1. 4H-SiC (P63mc), C on Si's site next to interstitial F, on the hexagonal site of Si, net spin 0 μB at charge +1 and 1 μB at charge 0: HISS (remark: one charge is never the lowest (negative U); such barriers missed their lab check, and real ones can be far lower) E<sub>b</sub> (Marcus), electron capture, q = +1 0.25 eV, hole capture barrier E<sub>b</sub> (classical, CCD, initial charge state q = 0) 1.04 eV, Marcus-theory energy barrier to hole capture, initial charge 0 0.63 eV
2. wurtzite AlN (P63mc), Tc on Al's site, net spin 1 μB at charge +1 and 0 μB at charge 0: HISS (remark: such barriers missed their lab check, and real ones can be far lower) E<sub>b</sub> (Marcus), electron capture, q = +1 2.40 eV, Marcus-theory energy barrier to hole capture, initial charge 0 2.04 eV
3. monoclinic hafnium dioxide (P2<sub>1</sub>/c, #14), scandium–copper defect pair (Sc<sub>Hf</sub>–Cu<sub>i</sub>), μ<sub>tot</sub>(q = +1) = 1 μB, μ<sub>tot</sub>(q = 0) = 0 μB: DD-r2SCAN (remark: the host also self-traps holes; such barriers missed their lab check, and real ones can be far lower) Marcus-theory energy barrier to hole capture, initial charge 0 0.55 eV
4. ordered Hf<sub>0.5</sub>Zr<sub>0.5</sub>O<sub>2</sub> (Pc, #7), magnesium–hydrogen defect pair (Mg<sub>Hf</sub>–H<sub>i</sub>), μ<sub>tot</sub>(q = -2) = 1 μB, μ<sub>tot</sub>(q = -3) = 0 μB: r2SCAN meta-GGA (remark: one charge is never the lowest (negative U); the pair isn't bound at some charges; one vibration describes it poorly; from an extrapolated curve; such barriers missed their lab check, and real ones can be far lower) E<sub>b</sub> (Marcus), electron capture, q = -2 0.02 eV
5. monoclinic gallia, sodium substitutional on gallium (NaGa), Ga sublattice position coordinated by 6 O atoms, mean separation 2.00 Å, total spin magnetization 1 μB (charge state -1), 0 μB (charge state -2): r2SCAN meta-GGA (remark: the host also self-traps holes; such barriers missed their lab check, and real ones can be far lower) Marcus-theory energy barrier to hole capture, initial charge -2 0.03 eV
6. monoclinic zirconium oxide, niobium substitutional on zirconium (NbZr), μ<sub>tot</sub>(q = 0) = 1 μB, μ<sub>tot</sub>(q = -1) = 2 μB: DD-r2SCAN (remark: such barriers missed their lab check, and real ones can be far lower) E<sub>b</sub> (Marcus), electron capture, q = 0 0.03 eV
7. alpha-gallium(III) nitride, vacancy–fluorine defect pair (V<sub>Ga</sub>–F<sub>i</sub>), μ<sub>tot</sub>(q = -2) = 0 μB, μ<sub>tot</sub>(q = -3) = 1 μB: DD-r2SCAN (remark: a lower electronic state was found; one charge is never the lowest (negative U); other motions may carry the capture; one vibration describes it poorly; from an extrapolated curve; such barriers missed their lab check, and real ones can be far lower) Marcus-theory energy barrier to hole capture, initial charge -3 0.01 eV